Simulation summary

the gas-phase dissociative ionization e⁻ + BF(OH) → BF + OH⁺ + 2 e⁻ by CCSD(T)//ωB97X-D3(BJ) (remark: not checked against measurements) → thermochemical threshold energy at 0 K 16.83 eV
a-InGaZnO₄ (cooling rate 3 K/ps), O atom (bonded to 1 In, 2 Ga and 1 Zn at 1.92 to 2.25 Å), defect-free, quenched sample 8 by DFT (r2SCAN) (remark: such values missed their lab check; a learned potential made the glass) → quadrupole coupling C_Q of ¹⁷O -1.73 MHz, field-gradient asymmetry η 0.61
clean Si0.25Ge0.75(001)-2×1, band of the umbrella of GeH3 bonded to Si (one mode per cell) at the reacting site after the step GeH4(g) → GeH3* + H* (at the two atoms of one dimer (bare Si and bare Si)), 2.5 nm² cell by r2SCAN+rVV10 (remark: the product may have lower forms) → harmonic wavenumber 773 cm-1, harmonic wavenumber with D in place of H 555 cm-1
OH⁻-induced rupture of the Si–Si bond in the model SiGe cluster Si(GeH₃)(SiH₃)(OH)-SiH₃ in water, 3 further explicit waters, etchant at 1 mol/L, associative path by LC-ωPBE-D3(BJ)/SMD//B3LYP-D4 (remark: this method missed its lab check) → Gibbs energy of the reactant complex relative to the separated reactants (25 °C) -10.0 kJ/mol, Gibbs energy of the first transition state relative to the separated reactants (Si-O forms, 25 °C) 49.5 kJ/mol, Gibbs energy of the first intermediate relative to the separated reactants (adduct, 25 °C) 17.3 kJ/mol, Gibbs energy of the second transition state relative to the separated reactants (Si-Si breaks, 25 °C) 52.4 kJ/mol, Gibbs energy of the second intermediate relative to the separated reactants (with the bond broken and a new group on the center, 25 °C) 24.7 kJ/mol, Gibbs energy of the third transition state relative to the separated reactants (H transfer, 25 °C) 22.4 kJ/mol
interstitial H near the interface of SiO₂ on Si₀.₇₅Ge₀.₂₅(001) strained to Si, 3.9 Å into the Si0.75Ge0.25 from interface 2, bonded to 2 Si at charge +1, bonded to 1 Si at charge -1 by TASK (remark: one site in one model; the same calculation in HSE06 missed its lab check) → effective correlation energy U (charge 0) -0.01 eV
[WO₂Cl(OH)₃]2- + Cl- + H+ = [WO₂Cl₂(OH)₂]2- + H₂O (aqueous) by ωB97M-V/C-PCM//B3LYP-D4 with no outer waters and a literature proton hydration energy (remark: not checked against measurements, and ωB97M-V/SMD's mean absolute error on binding constants is 8.1 log units) → log10 of the equilibrium constant at 25 °C 8.1
amorphous mixed oxide of indium, gallium and zinc in the atomic proportions 5:1:6, O atom (bonded to 1 In and 2 Zn; 3.73 Å from the defect) at interstitial H (charge -1; as a hydroxyl; nearest metals Zn at 2.4 Å, Zn at 2.5 Å, In at 2.5 Å, Zn at 2.5 Å and In at 2.9 Å) by DFT (r2SCAN) (remark: not checked against measurements; a learned potential made the glass; metals trap two of the electrons, and in HSE06 such forms are almost never as stable as charge +1; includes a lasting rearrangement of the glass; without the cell's charged background, about 0.2 eV higher per unit of positive charge; with the core hole its sign may differ) → initial-state O 1s binding-energy shift (relative to its element's mean in the defect-free film) -0.16 eV, initial-state O 1s binding-energy shift (relative to the same atom without the defect) -0.11 eV
reaction of MoO₂Cl₂ with SiH₂Cl₂ to form MoO₂(SiHCl₂)Cl and HCl in the gas phase by ωB97X-D3(BJ) → activation entropy at 298 K and 1 bar (from separated reactants, singlet path) -158.8 J/(mol K), zero-point contribution to the activation enthalpy (from separated reactants, singlet path) -6.2 kJ/mol
thermal ALD of Rh on Rh(111) from Rh(EtCp)(chd), then O2, then NH3, doses: 10 Pa for 2 s then 100 Pa for 10 s then 100 Pa for 10 s, with 5 s purges, chd: 1,3-cyclohexadiene by a mean-field microkinetic model on rev-vdW-DF2 (worse than guessing on published processes) (remark: this model missed its lab check; depends on steps whose barriers are unknown; the model has no sink for the precursor's carbon, so any that stays limits growth; self-limited growth) → net Rh growth per cycle (200 °C) 2.7 atoms/nm², net Rh growth per cycle (300 °C) 2.4 atoms/nm², net Rh growth per cycle (400 °C) 1.6 atoms/nm²
rutile TiO₂, Ag_Ti, net spin 0 μB at charge +1 and 1 μB at charge 0 by HISS (remark: the same atoms are lower as another defect; depends on the cell's size; this method missed its lab check) → transition level above valence band (+1/0) 0.95 eV, transition level below conduction band (+1/0) 3.20 eV
SiC (F4̄3m), Al_C at the (111) extrinsic stacking fault, charge -1 by PBEsol on r2SCAN geometries (remark: not checked against measurements) → segregation energy (on the site nearest the fault plane, negative if bound, from the side of the polar fault on which the guest's energy is lower) 0.168 eV, segregation energy (on the lowest site near the fault, negative if bound, from the side of the polar fault on which the guest's energy is lower) 0.003 eV
Ti₅Si₃ (P6₃/mcm), Ni_Ti, the lowest of the inequivalent sites by optB86b-vdW on r2SCAN geometries (remark: not checked against measurements; a lower electronic state may exist) → solution energy (against bulk Ni and bulk Ti) 0.92 eV
amorphous MoO3 with 4.1 OH per nm² (a model of molybdenum's native oxide) versus amorphous SiO2 with 4.1 OH per nm², initial uptake of tricarbonyl(trimethylenemethane)ruthenium after the inhibitor 3-hexyne (100 Pa; a layer with a one-molecule gap in each cell wherever it stays), precursor at 10 Pa by transition-state theory on r2SCAN+rVV10 (no better than guessing on published processes) (remark: this method missed its lab check on sticking probabilities; first steps on ideal surfaces, not a film's selectivity; one patch of a glass that a learned potential made; the reference surface relaxed to a lower form; the slab has a lower form; this approach missed its lab check on selectivity; uptake on oxidised Mo is rough) → log10 of the uptake rate on oxidised Mo over that on SiO2 (150 °C) 2.5
bare Ru(0001), reaction Hf(NMe2)4 → C8H23HfN4* + H* (by C-H scission; Hf(NMe2)4 = tetrakis(dimethylamido)hafnium) at a full inhibitor layer of ethanol (bound by EtOH → C2H5O* + ½ H2; 5.7 per nm²), less one molecule per cell,, 1.57 nm² cell, gas at 10 Pa by transition-state theory on r2SCAN+rVV10 (remark: not checked against measurements; an unconfirmed saddle; assumes that the H is carried off; the inhibitors move aside, over an unknown barrier; with estimated vibrations) → log10 of the net rate per site in s⁻¹, ignoring competing reactions (150 °C) -4.8, log10 of the net rate per site in s⁻¹, ignoring competing reactions (250 °C) -5.1, log10 of the net rate per site in s⁻¹, ignoring competing reactions (350 °C) -5.4
an isolated pair of neutral Si and Ta atoms, lowest electronic state found, classical scattering by the repulsive part of the potential, Si striking Ta at rest, by laboratory energy by scalar-relativistic r2SCAN (remark: not checked against measurements) → nuclear stopping cross section (at 116 eV) 105 eV Å², nuclear stopping cross section (at 347 eV) 194 eV Å², nuclear stopping cross section (at 1155 eV) 333 eV Å², nuclear stopping cross section (at 3466 eV) 508 eV Å²
IrSi (Pnma), Si on Ir's site paired with one Ir vacancy by DFT (PBEsol) (remark: the same calculation in r2SCAN missed its lab check on diffusion in compounds; the perfect crystal would probably distort at 0 K; a lower path may exist; the crystal distorts easily, so it may depend on the cell; may not be converged with the cell's size) → activation energy of diffusion, formation plus migration (along a, stoichiometric crystal at 300 °C) 7.96 eV, activation energy of diffusion, formation plus migration (along b, stoichiometric crystal at 300 °C) 7.30 eV, activation energy of diffusion, formation plus migration (along c, stoichiometric crystal at 300 °C) 7.87 eV
pseudomorphic V overlayer on Ir(111) by rev-vdW-DF2 (remark: the same calculation in r2SCAN+rVV10 missed its lab check on wetting; the program warned about an electronic state) → binding energy per atom of the first monolayer against free atoms (positive if bound) 5.78 eV
gas-phase dissociative electron attachment e⁻ + AlH(NHMe) → AlH⁻ + NHMe by r2SCAN-D4//ωB97X-D3(BJ) (remark: not checked against measurements) → thermochemical threshold energy at 0 K 2.48 eV
2H-AlN, Li_Al, in its lowest form at each charge by hybrid DFT (HSE06) (remark: not checked against measurements) → transition level above the valence band top at a hydrostatic volume change of -1.5% (-1/-2) 1.808 eV, transition level above the valence band top at a hydrostatic volume change of +1.5% (-1/-2) 1.796 eV, transition level above the valence band top at -2% biaxial strain in the (001) plane (-1/-2) 1.924 eV, transition level above the valence band top at +2% biaxial strain in the (001) plane (-1/-2) 1.642 eV, transition level above the valence band top at -1% strain under uniaxial stress along [100] in the most favourable orientation (-1/-2) 1.830 eV, transition level above the valence band top at +1% strain under uniaxial stress along [100] in the most favourable orientation (-1/-2) 1.773 eV
Gd-doped monoclinic HfO₂ (P21/c) with Gd on 6.25% of cation sites and charge-compensating vacancies on 1.56% of O sites, clamped to the polar phase's (001) plane at +3% biaxial strain, in its own lowest orientation, one quasi-random Hf30Gd2O63 cell by r2SCAN+rVV10 → mean Born effective charge of Gd 3.93 e, mean Born effective charge of Hf 5.10 e, mean Born effective charge of O -2.55 e
a-InZnO (In:Zn = 1:1), O atom (bonded to 2 In and 2 Zn; 2.83 Å from the defect) at an O vacancy holding two H (charge +2; as one H on metal and a hydroxyl; the missing O was bonded to 2 In and 1 Zn; nearest metals Zn at 1.9 Å, In at 2.0 Å, In at 2.3 Å, In at 3.2 Å and In at 3.4 Å) by LAK on r2SCAN geometries (remark: such values missed their lab check; a learned potential made the glass) → quadrupole coupling C_Q of ¹⁷O 2.85 MHz
NiAl (Pm3̄m), V_Al–C complex, C next to 5 Ni and 1 Al, host Ni displaced off the lattice sites, including the vacancy's formation, C taken from CH4 with release of H2, removed Al referred to the pure element by RPBE on rescaled r2SCAN geometries (remark: not checked against measurements) → solution energy (without zero-point energy) 5.23 eV, solution energy (with zero-point energy from r2SCAN) 4.69 eV
gas-phase reaction SnH3(NEt2) → SnH2 + HNEt2 by ωB97M-V//PBE0-D3(BJ) (remark: not checked against measurements) → activation enthalpy at 298 K (one step) 188.9 kJ/mol, Gibbs energy of activation at 298 K and 1 bar (one step) 190 kJ/mol, Gibbs energy of activation at 500 K and 1 bar (one step) 190 kJ/mol, Gibbs energy of activation at 700 K and 1 bar (one step) 190 kJ/mol
thermal ALD of CoSi on Co/Si-terminated CoSi(100) from Co(tmeda)Cl2, then SiH3CH3, doses: 10 Pa for 2 s then 100 Pa for 10 s, with 5 s purges, tmeda: tetramethylethylenediamine by a mean-field microkinetic model on optB88-vdW//rev-vdW-DF2 (worse than guessing on published processes) (remark: this model missed its lab check; growth from the precursor alone may be false; the precursor already loosens a ligand as it lands; the model has no sink for the precursor's carbon, so any that stays limits growth; some by-products' volatility is assumed; self-limited growth, off the film's composition, with solid C favoured) → net Co growth per cycle (200 °C) 6.4 atoms/nm², net Si growth per cycle (200 °C) 13 atoms/nm²